RPBE ΔSCF on r²SCAN+rVV10 geometries gives a surface Mo atom (bonded to 10 Mo, and to S of the adsorbate; level with the adsorbate-free surface's top heavy atom) beside intact adsorbed COS on clean Mo(110) surface (coverage = 0.89/nm2) (remark: its lab check passed, but had no case like this; partly dissociated, with a bond stretched by over 18%; at best metastable, as a reacted form is lower) a core-level Mo 3d5/2 binding energy (from the Fermi level, calibrated to one measured line) of 227.63 eV and a core-level Mo 3d5/2 binding-energy shift (relative to the substrate's own line) of -0.27 eV.
HSE06 ΔSCF on r²SCAN+rVV10 geometries predicts that a Mo atom (in C10H26MoN3O; bonded to 3 N and O, and to O of the surface) of the adsorbed product of the step O-Mo(NtBu)2(NMe2)* + H2O → O-Mo(NtBu)(NHtBu)(NMe2)(OH)* (earlier: Mo(NtBu)2(NMe2)2 binds at O-H and loses NMe2 as HNMe2) on hydroxylated α-cristobalite SiO2(101) (single silanols, 4.9 OH/nm²) (coverage = 0.61/nm2) (remark: its lab check passed, but had no case like this; its calibration, in a metal, may not carry over; the product may have lower forms; functionals disagree widely; less sure for a transition metal in a compound) has a core-level Mo 3d5/2 binding energy (from the vacuum level of the adsorbate-free surface, calibrated to one measured line) of 237.55 eV.
PBEsol ΔSCF on r²SCAN+rVV10 geometries gives a Mo atom (in F4Mo; bonded to 4 F, and to 2 O of the surface) of reacted MoF6 (split into F4MoO (with O from the slab, on O and Ti) and 2 × F (on Ti)) on pristine (110) facet of rutile-type TiO2 (coverage = 0.87/nm2) (remark: its lab check passed, but had no case like this; its calibration, in a metal, may not carry over; other products may be lower; less sure, as electrons probably drifted into a level that the hole pulls down; functionals disagree widely; less sure for a transition metal in a compound) a core-level Mo 3d5/2 binding energy (from the vacuum level of the adsorbate-free surface, calibrated to one measured line) of 238.42 eV.
HSE06 ΔSCF on r²SCAN+rVV10 geometries gives a Mo atom (bonded to 6 C) of intact adsorbed Mo(CO)6 on non-crystalline HfO2 carrying 6.7 fluorine atoms per nm² of surface (coverage = 0.84/nm2) (remark: its lab check passed, but had no case like this; one small patch, and a learned potential made the glass; the surface is metastable, as it has a lower form; its calibration, in a metal, may not carry over; less sure for a transition metal in a compound) a core-level Mo 3d5/2 binding energy (from the vacuum level of the adsorbate-free surface, calibrated to one measured line) of 234.82 eV.